DFT results

## SrMgSn (space group Pnma)
r2SCAN results
field gradient Vzz (Sr): 2.58 ×10²¹ V/m²
field gradient's asymmetry (Sr): 0.20
quadrupole coupling size (Sr): 19.0 MHz
highest NQR line (Sr): 3.16 MHz
field gradient Vzz (Mg): 0.51 ×10²¹ V/m²
field gradient's asymmetry (Mg): 0.17

## triclinic CsSrFe₂Br₈ (space group #2)
r2SCAN+U+rVV10 results
mean electron mass: 12.00 m_e

## rhombohedral Ba₂Pt₆ZnB (space group #166)
r2SCAN results
colour CIELAB (L*): 77
colour CIELAB (a*): 1
colour CIELAB (b*): 2
colour CIELAB (C*): 2

## ScPtGaSi (space group Amm2)
r2SCAN results
states at Fermi level with spin-orbit coupling: 0.27 per eV per atom